{"compound": "Ta2PdSi2", "space_group": "Immm", "method": "r²SCAN", "remark": "without LO-TO splitting", "top optical phonon [cm⁻¹]": 502}
{"compound": "Mg2AgInSe4", "space_group": "I-42m", "system": "+1.5% biaxial strain in (100), no Poisson relaxation", "method": "r²SCAN", "remark": "without LO-TO splitting", "top optical phonon [cm⁻¹]": 268}
{"compound": "VPd2Pt", "space_group": "P4/mmm", "system": "-0.8% biaxial strain in the (100) plane", "method": "SevenNet-l3i5 (machine-learned potential)", "remark": "without LO-TO splitting", "top optical phonon [cm⁻¹]": 227}
{"compound": "Pt5Au", "space_group": "P4/mmm", "system": "at p = 5 GPa", "method": "r²SCAN", "remark": "without LO-TO splitting", "top optical phonon [cm⁻¹]": 194}
{"compound": "ZrSn2S2Se4", "space_group": "P3m1", "method": "rVV10", "remark": "without LO-TO splitting", "top optical phonon [cm⁻¹]": 295}
{"compound": "GePb2Si2C4Sn", "space_group": "P1", "system": "ε_[001] = -1%, uniaxial", "method": "r²SCAN", "remark": "without LO-TO splitting", "top optical phonon [cm⁻¹]": 743}
{"compound": "MnIrPtAu", "space_group": "Pmmm", "method": "r²SCAN", "remark": "not the ground state; without LO-TO splitting", "top optical phonon [cm⁻¹]": 205}
{"compound": "Ca2La4Sn2ON", "space_group": "I4/mmm", "method": "PET-OMat-S (machine-learned potential)", "remark": "without LO-TO splitting", "top optical phonon [cm⁻¹]": 335}